Calculated properties

Crystal	Symmetry	Method	Atomic volume [Å^3/atom]
Mg2Pd4Si	P4/mmm	r²SCAN	15.6